Ru3Ir2Ag [P3m1]
functional: HSE06
remark: doubtful: it includes the strain energy of another functional's geometry
formation enthalpy: 0.19 eV/atom